{"formula": "zinc-blende GaP", "sg": "F-43m, no. 216", "case": "vacancy on the Ga sublattice, charge -3", "xc": "HSE06 hybrid DFT", "remark": "from a small supercell, whose images affect the defect strongly; a lower structure may have been missed; this charge state may not be the stable one", "distance from the vacancy site to its 4 nearest P neighbors [angstrom]": 2.16}